LuScNb2O8 (I-4m2), on the lattice of LuScV2O8 / TASK / calculated smallest valence-to-conduction band gap at the same k-point 4.765 eV
GeSi₅ (Imm2, no. 44), uniaxially strained by +1% along [001] / sX-LDA / calculated smallest valence-to-conduction band gap at the same k-point 1.326 eV
YSn₃Sb₄ (Pm3̄m, no. 221) / vdW-DF2 / electronic DOS in a window of about ±0.4 eV centered on the Fermi energy 0.753 states/eV per atom / highest zone-center phonon frequency of the computed cell 128.5 1/cm
Ni3PdSi8 (Pm-3m) / DFT-HSE06 / bulk modulus 150 GPa
Ra2LaOsO6 (Fm-3m) / optB86b-vdW (remark: not the ground state) / magnetic moment per atom 0.29 Bohr magnetons per atom
AlIn2GaO6 (P-6m2) / DFT-PBEsol / effective mass of electrons 0.23 m_e
Z-phase TaCrN, (001) in-plane biaxial strain of +1.5% / DFT-r2SCAN (remark: without LO-TO splitting) / ω_max(Γ) 588 1/cm
ordered Hf₀.₅Zr₀.₅V₅ (C2/m, no. 12), (001) in-plane biaxial strain of -1.6% / DFT (LDA) / electronic DOS in a window of about ±0.4 eV centered on the Fermi energy 1.642 states/eV per atom